First-principles data

1. H/Si(100)-(2×1) at 1 ML coverage (one H on each dimerized Si), band of the rock of CH3 bonded to C (mixed with the C-C stretch of CH2 bonded to C and Si; C-C stretch of CH3 bonded to C; the higher in wavenumber of 2 such; one mode per cell) at the reacting site after the step Si-H* + Si(nPr)(OMe)3 → Si-Si(nPr)(OMe)2* + MeOH, simulation cell of 1.2 nm²: rev-vdW-DF2 (remark: the product may have lower forms) harmonic wavenumber 885 cm-1
2. α-quartz SiO2 [P3221], As on Si's site next to B on Si's site, charge 0, C1 symmetry, local vibrational mode: the 3rd highest of 3, in a phonon gap: RPBE at r2SCAN's lattice (remark: its lab check passed, but had no case like this; the structure may be metastable in r2SCAN) harmonic wavenumber 910 cm-1